DFT results

r2SCAN on r2SCAN+rVV10 geometries gives a C atom (in C2H6Al; bonded to 3 H and Al; one of 2 alike) of reacted AlMe3 (split into C2H6Al (on F and O) and CH3 (on Si)) on amorphous SiO2 with 4.1 F per nm² (coverage 0.69 per nm²) (remark: one small patch, and a learned potential made the glass; the surface is metastable, as it has a lower form; other products may be lower) a ground-state q_Bader(C) of -0.70 e, a Bader charge of C with the core hole (hole charge included) of -1.36 e and an increase in the adsorbate's Bader electron population with the core hole (an overestimate of the charge transfer) of 0.08.